First-principles data

Within rev-vdW-DF2, PtNiCuAl$_3$ (space group No. 99) is found to have a density of states N(E) averaged over approximately E$_F$ ± 0.2 eV of 0.303 states/eV per atom.

Within WC, Si$_3$Ge$_2$Sn (space group No. 156) (uniaxial [0001] strain of -2.4%) is found to have a density of states N(E) averaged over approximately E$_F$ ± 0.2 eV of 0.074 states/eV per atom.

Within DFT (r2SCAN), Hf$_2$V$_3$Pt (space group No. 166) ([0001] axis strained by +1.5%, remaining dimensions unchanged) is found to have a density of states N(E) averaged over approximately E$_F$ ± 0.2 eV of 0.767 states/eV per atom, a strain energy E$_s$ of 3.543 meV atom⁻¹ and a uniaxial stress (+ tensile, − compressive) of 4.727 GPa.

Ti$_4$C$_2$SbTe (space group No. 187) (with the lattice vectors of Hf$_4$C$_2$SbTe) was studied in MS2, where its density of states N(E) averaged over approximately E$_F$ ± 0.2 eV equals 0.616 states/eV per atom.

Within vdW-DF-cx, Ti4IrZn3 (space group P4/mmm) (on the lattice of Sc4IrZn3) is found to have a density of states N(E) averaged over approximately E$_F$ ± 0.2 eV of 1.020 states/eV per atom.

Within DFT-PBEsol, TaW$_3$Mo$_4$ (space group No. 47) is found to have a density of states N(E) averaged over approximately E$_F$ ± 0.2 eV of 0.530 states/eV per atom, an arithmetic mean of the Voigt and Reuss shear moduli of 135.1 GPa, a Hill-averaged Young's modulus of 350.4 GPa, a Poisson's ratio from the Hill-averaged bulk and shear moduli of 0.297, a polycrystalline P-wave velocity of 5.633 km s⁻¹ and a v$_t$ (polycrystal) of 3.026 km s⁻¹.

Be$_5$Zr (space group No. 191) was studied in DFT-PBEsol, where its density of states N(E) averaged over approximately E$_F$ ± 0.2 eV equals 0.289 states/eV per atom, its arithmetic mean of the Voigt and Reuss shear moduli equals 113.5 GPa, its Hill-averaged Young's modulus equals 263.8 GPa, its elastic stiffness constant C$_{11}$ equals 248.0 GPa, its elastic stiffness constant C$_{12}$ equals 89.75 GPa and its elastic stiffness constant C$_{13}$ equals 54.98 GPa.

Within GFN1-xTB (tight binding), NbMoSSe3 (space group P3m1) (remark: doubtful: it relaxed to a cell whose proportions differ from the given one's by over 8%) is found to have a density of states N(E) averaged over approximately E$_F$ ± 0.2 eV of 0.831 states/eV per atom.